PET-MAD-S 1.6 (machine-learned potential) gives trigonal Sn3N4 (P31c) a softest optical mode frequency at q = 0 (negative if unstable) of 66.47 1/cm. GGA-PBE gives monoclinic Al6S7 (P21/m) (cell parameters taken from Al6Se7) an average distance from each atom to its closest neighbor of 2.377 Å and an average distance from the S site to its first coordination shell of 2.519 Å.